{"compound": "PbSiCSn", "space_group": "R3m, #160", "method": "PET-OMat-S (machine-learned potential)", "remark": "without LO-TO splitting", "top zone-centre optical mode [cm-1]": 758}
{"compound": "In2GaAlAs4", "space_group": "Cm, #8", "method": "PET-OMAD-S (machine-learned potential)", "remark": "without LO-TO splitting", "top zone-centre optical mode [cm-1]": 337}
{"compound": "BaMgZnGa2", "space_group": "I-4m2", "system": "+1% uniaxial strain along [110]", "method": "MACE-MPA-0 (machine-learned potential)", "remark": "without LO-TO splitting", "top zone-centre optical mode [cm-1]": 207}
{"compound": "ZrV2S4Se2", "space_group": "P-3m1, #164", "method": "r2SCAN+rVV10", "remark": "without LO-TO splitting", "top zone-centre optical mode [cm-1]": 382}
{"compound": "BaTiSe3", "space_group": "P4mm", "method": "MACE-MPA-0 (machine-learned potential)", "remark": "without LO-TO splitting", "top zone-centre optical mode [cm-1]": 283}
{"compound": "TaNi2Si2", "space_group": "I4/mmm, #139", "method": "LDA", "remark": "without LO-TO splitting", "top zone-centre optical mode [cm-1]": 568}
{"compound": "MgZrN2", "space_group": "R-3m, #166", "system": "under 10 GPa", "method": "GGA-PBEsol", "remark": "without LO-TO splitting", "top zone-centre optical mode [cm-1]": 659}
{"compound": "Ca2PF", "space_group": "Pmmn, #59", "system": "ε_biax = +3% in the (001) plane", "method": "PBEsol+D3", "remark": "without LO-TO splitting", "top zone-centre optical mode [cm-1]": 346}
{"compound": "Mg2Cd4S3Se3", "space_group": "P3m1", "system": "+2% biaxial strain in the (0001) plane, other dimensions held", "method": "r²SCAN", "remark": "without LO-TO splitting", "top zone-centre optical mode [cm-1]": 351}
{"compound": "AlBAs2", "space_group": "P-4m2, #115", "system": "+1.5% (001) biaxial strain, out-of-plane dimension fixed", "method": "HSE", "remark": "without LO-TO splitting", "top zone-centre optical mode [cm-1]": 625}
{"compound": "CuNbO3", "space_group": "C2/m", "system": "+2% biaxial strain in the (001) plane", "method": "MACE-MPA-0+D3(BJ) (machine-learned potential)", "remark": "without LO-TO splitting", "top zone-centre optical mode [cm-1]": 855}
{"compound": "CdPtF6", "space_group": "R-3, #148", "method": "SevenNet-l3i5 (machine-learned potential)", "remark": "without LO-TO splitting", "top zone-centre optical mode [cm-1]": 572}
{"compound": "In4As2PSb", "space_group": "I-4, #82", "system": "ε_biax = -1% in the (001) plane", "method": "PET-MAD-S 1.6 (machine-learned potential)", "remark": "without LO-TO splitting", "top zone-centre optical mode [cm-1]": 295}
{"compound": "GaB3N4", "space_group": "Pm, #6", "method": "GGA-PBEsol", "remark": "without LO-TO splitting", "top zone-centre optical mode [cm-1]": 1224}
{"compound": "Ca2IrH5", "space_group": "I4mm, #107", "system": "keeping the Sr2IrH5 lattice", "method": "GGA-PBEsol", "remark": "without LO-TO splitting", "top zone-centre optical mode [cm-1]": 1951}
{"compound": "InAlO3", "space_group": "R3m", "system": "+1.5% uniaxial strain along [11-20]", "method": "r²SCAN", "remark": "without LO-TO splitting", "top zone-centre optical mode [cm-1]": 671}
{"compound": "MoSi2-type Ti2Pd", "space_group": "I4/mmm, #139", "system": "ε_biax = -1.5% in the (110) plane", "method": "HSE", "remark": "without LO-TO splitting", "top zone-centre optical mode [cm-1]": 333}
{"compound": "AgGaTe2", "space_group": "I-42d", "system": "+1.2% shear strain between [100] and [001]", "method": "HSE", "remark": "without LO-TO splitting", "top zone-centre optical mode [cm-1]": 204}
{"compound": "InGaPSb", "space_group": "Pmm2, #25", "system": "under uniaxial strain of +3% in the [100] direction", "method": "CHGNet 0.3.0 (machine-learned potential)", "remark": "doubtful: it relaxed to a cell whose proportions differ from the given one's by over 8%; without LO-TO splitting", "top zone-centre optical mode [cm-1]": 224}
{"compound": "HfRuCuSi2", "space_group": "I-4m2, #119", "system": "ε_biax = +1.5% in the (001) plane", "method": "r²SCAN", "remark": "without LO-TO splitting", "top zone-centre optical mode [cm-1]": 535}
{"compound": "B2 NiAl", "space_group": "Pm-3m, #221", "method": "r²SCAN", "remark": "without LO-TO splitting", "top zone-centre optical mode [cm-1]": 309}
{"compound": "Na3TeF", "space_group": "Pm-3m", "system": "-1.6% biaxial strain in the (001) plane", "method": "HSE", "remark": "without LO-TO splitting", "top zone-centre optical mode [cm-1]": 263}
{"compound": "MoNb2S6", "space_group": "R-3, #148", "method": "r2SCAN+rVV10", "remark": "without LO-TO splitting", "top zone-centre optical mode [cm-1]": 410}
{"compound": "SiGe4C", "space_group": "P3m1, #156", "system": "under 1.5 GPa", "method": "HSE", "remark": "without LO-TO splitting", "top zone-centre optical mode [cm-1]": 668}